DFT results

Within SevenNet-l3i5+D3(BJ) (machine-learned potential), an In atom occupying an Al lattice site ($\mathrm{In_{Al}}$) in RuAl$_2$ (No. 70) (substitution level 1/32) is found to have a ΔE$_{sub}$ of 1.6 eV.
A (110) slab of GaSn$_2$Sb (No. 122) (6.7 Å thick) was studied in HSEsol (remark: doubtful: it includes the strain energy of another functional's geometry), where its specific surface energy equals 0.6 J/m².
An I atom occupying a S lattice site ($\mathrm{I_{S}}$) (site 4 of 4) in 6R-TaS$_2$ (substitution level 1/16) was studied in r2SCAN+D3(BJ)+SOC (remark: doubtful: it includes the strain energy of another functional's geometry), where its ΔE$_{sub}$ equals 1.3 eV.
An In atom occupying a Mg lattice site ($\mathrm{In_{Mg}}$) (site 2 of 4) in ordered Mg$_{0.875}$Zn$_{0.125}$O (No. 166) (14.3% In substitution) was studied in DFT (PBEsol), where its calculated energy gap between occupied and unoccupied states equals 0.000 eV.
Within optB88-vdW, Sb substituting for S (next to 5 Cd and 1 Sn) in Cd3SnS4 (P4/mmm) (1 in 16) (remark: doubtful: it includes the strain energy of another functional's geometry) is found to have a ΔE$_{sub}$ of 2.0 eV.
A Sb atom occupying a Bi lattice site ($\mathrm{Sb_{Bi}}$) in mullite-type Bi$_2$Al$_4$O$_9$ (substitution level 1/4) was studied in DFT (PBEsol), where its ΔE$_{sub}$ equals -0.2 eV.
Within CHGNet 0.3.0 (machine-learned potential), Mg$_2$TiAu$_3$ (No. 123) is found to have an average volume per atom of 18 Å3/atom.
Within SCAN, a neutral Cl monovacancy ($\mathrm{V_{Cl}}$) (site 2 of 2) in KNa$_2$LaCl$_6$ (No. 146) (30-atom host supercell) is found to have a M$_{tot}$ per cell of 1 μ_B and a maximum spin magnetic moment on a single atom of 0.231 μ_B.
Pt substituting for Ir in SrLaIr (P21/m) (1 in 8) was studied in vdW-DF-C09 (remark: doubtful: it includes the strain energy of another functional's geometry), where its ΔE$_{sub}$ equals -1.1 eV.
A vanadium atom occupying a W lattice site (15-fold site) in W$_3$FeB$_3$ (No. 63) (substitution level 1/18) was studied in r2SCAN meta-GGA, where its lattice constant a equals 3.156 angstrom, its unit-cell edge length b equals 8.429 angstrom, its lattice parameter c equals 10.72 angstrom, its mean dopant–neighbour distance over the 15 closest atoms equals 2.580 angstrom and its lattice volume change on a per-atom basis equals -0.572 %.
Ca$_2$Cu$_3$Ga$_2$ (No. 12) was studied in r2SCAN meta-GGA, where its DOS near E$_F$ (about ±0.4 eV) equals 0.426 states/eV per atom.
Within r2SCAN meta-GGA, a (100) slab of Fe$_3$PdNi$_6$ (No. 11) (12.6 Å thick) is found to have a DOS near E$_F$ (about ±0.2 eV) of 0.770 states/eV per atom, a near-E$_F$ spin polarization of -60.91 % and a maximum spin magnetic moment on a single atom of 3.236 μ_B.